{"formula": "film of Os on InGaP2 (110)", "xc": "r2SCAN with HSE06 band edges", "remark": "this method failed a lab check: a barrier's change between two contacts on one III–V crystal; this method failed a lab check: a barrier's change between two nitrides or other such compounds on Si or Ge", "electron barrier [eV]": 0.429, "hole barrier [eV]": 1.30}
{"formula": "film of NbGe2 on CdSe (10-10)", "xc": "r2SCAN with HSE06 band edges", "remark": "this method failed a lab check: a barrier's change between two contacts on one III–V crystal; this method failed a lab check: a barrier's change between two nitrides or other such compounds on Si or Ge", "electron barrier [eV]": -0.281, "hole barrier [eV]": 1.70}
{"formula": "Cu on InP(001)", "xc": "r2SCAN with HSE06 band edges", "remark": "this method failed a lab check: a barrier's change between two contacts on one III–V crystal; this method failed a lab check: a barrier's change between two nitrides or other such compounds on Si or Ge", "electron barrier [eV]": 0.322, "hole barrier [eV]": 1.01, "expt.": "Cu on InP: Schottky barrier for electrons = 0.42 eV (single crystal, (110) face, n-type, clean UHV-cleaved surface, I-V), Schottky barrier for holes = 0.85 eV ((110) face, 300 K, p-type, chemically etched surface, I-V)"}
{"formula": "tetragonal Hf3Si2 (100) on a tetragonal ZrO2 (001) substrate", "xc": "r2SCAN+rVV10 with HSE06 band edges", "remark": "this method failed a lab check: a barrier's change between two metals on one substrate", "electron barrier [eV]": 1.19, "hole barrier [eV]": 4.50}
{"formula": "P63/mmc PdTe(10-10) on P-4m2 AlGaAs2(100) [zincblende (110)], fit 3", "xc": "r2SCAN+rVV10 with HSE06 band edges", "remark": "this method failed a lab check: a barrier's change between two metals on one substrate", "electron barrier [eV]": 1.24, "hole barrier [eV]": 0.508}
{"formula": "L12 NbRh3 (100) on a tetragonal Ba2ZrO4 (001) substrate", "xc": "r2SCAN+rVV10 with HSE06 band edges", "remark": "this method failed a lab check: a barrier's change between two metals on one substrate", "electron barrier [eV]": 0.165, "hole barrier [eV]": 4.44}
{"formula": "Fm-3m Au(111) on Cm B4C(010)", "xc": "r2SCAN+rVV10 with HSE06 band edges", "remark": "this method failed a lab check: a barrier's change between two metals on one substrate", "electron barrier [eV]": 2.31, "hole barrier [eV]": 1.48}
{"formula": "interface between Ni (111) and TiO2 (001) (anatase type)", "xc": "r2SCAN+rVV10 with HSE06 band edges", "electron barrier [eV]": 0.427, "expt.": "Ni on TiO2 (rutile): Schottky barrier for electrons = 1.1 eV (film, 298 K, effective barrier, thermally grown oxide on Ti, current-voltage)"}
{"formula": "fcc Au (110) on a cubic CdTe (110) substrate, coincidence cell 2", "xc": "r2SCAN+rVV10 with HSE06 band edges", "remark": "this method failed a lab check: a barrier's change between two metals on one substrate", "electron barrier [eV]": 0.442, "hole barrier [eV]": 0.850, "expt.": "Au on CdTe: Schottky barrier for electrons = 0.86 eV (300 K, n-type), Schottky barrier for holes = 0.73 eV (p-type)"}
{"formula": "film of ZrSi2 on SiGe (001)", "xc": "r2SCAN with HSE06 band edges", "electron barrier [eV]": 0.644, "hole barrier [eV]": 0.391}
{"formula": "film of Hf2Si on Si (110)", "xc": "r2SCAN with HSE06 band edges", "electron barrier [eV]": 0.359, "hole barrier [eV]": 0.760}
{"formula": "Pnma Ni2Si(100) on C2/c BiVO4(010)", "xc": "r2SCAN+rVV10 with HSE06 band edges", "remark": "this method failed a lab check: a barrier's change between two metals on one substrate", "electron barrier [eV]": 0.313, "hole barrier [eV]": 2.83}